With optPBE-vdW, we obtain for aluminum-site zinc (site 3 of 3) in Y2RhAl8 (P4/mmm) (doped with 3.12% zinc) a DOS within ~0.4 eV of EF of 0.300 states/eV per atom.

With SevenNet-l3i5 (machine-learned potential), we obtain for a neutral aluminum-on-antimony antisite defect (site 7 of 7) in Ga7AlAsSb7 (R3m) (48-atom supercell, referenced to the pure elements) a formation enthalpy of 0.67 eV.

With PBEsol, we obtain for a (100) slab of IrNi4 (approx. thickness: 8 Å, orientation: {310} (parent cubic basis), substitution: Cu for outermost Ni) a net spin moment of 0.45 Bohr magnetons per atom.

Calculations on a two-dimensional structure of ZrVTe4 (P2/m) (1-layer-thick film) with r²SCAN+D3(BJ) yield a cleaving energy of 0.43 J/m2.

With r2SCAN, we obtain for a neutral gold-on-manganese antisite defect in MnAuCuAl (F-43m) (cell size N_atoms = 32) an average outward breathing displacement of the defect's nearest neighbours of 0.086 angstrom and a largest displacement magnitude among host-lattice atoms of 0.128 angstrom.

With EAM (force field), we obtain for AuAl8 (I4/mmm) an arithmetic mean of the Voigt and Reuss shear moduli of 23.59 GPa, a VRH Young's modulus of 64.47 GPa, an elastic stiffness coefficient c11 of 114.3 GPa, an elastic stiffness coefficient c12 of 60.78 GPa, an elastic stiffness coefficient c13 of 67.14 GPa and an elastic stiffness coefficient c33 of 106.0 GPa.

Calculations on Pd2CuSn (Pmmm) with HSE06 yield a volume per atom of 15.5 Å³ per atom.

With r²SCAN+SOC, we obtain for silver-site cadmium in Ba2Ag (P-3m1) (on 1 of 9 sublattice sites) a DOS within ~0.4 eV of EF of 1.050 states/eV per atom.

Calculations on Ru3Co3Rh2 (Pmm2) with MACE-MPA-0 (machine-learned potential) yield a volume per atom of 12.9 Å³ per atom.

With TM, we obtain for AgSb2Te4 (R-3m) a DOS within ~0.2 eV of EF of 0.443 states/eV per atom.

Calculations on a neutral indium-site vacancy (site 3 of 3) in In3Al2P4Sb (Cm) (cell size N_atoms = 30) with HSE06 yield a computed electronic gap between occupied and empty levels of 0.000 eV and a maximum local spin moment of 0.340 μ_B.

With r2SCAN, we obtain for a neutral native yttrium interstitial in Y4InS2 (P2_1/m) (cell size N_atoms = 28) a largest displacement magnitude among host-lattice atoms of 0.694 angstrom.

Calculations on a two-dimensional structure of Li2PdI6 with HSE06 yield a conduction band minimum below the vacuum level of 5.26 eV.

With LDA, we obtain for a Ca5Ag4Zn(101) slab (P4/mmm) (thickness t = 10.7 Å) a work function Φ of 3.31 eV.

Calculations on a MgNi4As2(001) slab (P4_2/mnm) (thickness t = 9.1 Å) with OFR2 yield a work function Φ of 4.60 eV.

Calculations on a KCeSe4(100) slab (P4/nbm) (thickness t = 6.3 Å) with r2SCAN yield a conduction band minimum below the vacuum level of 3.78 eV.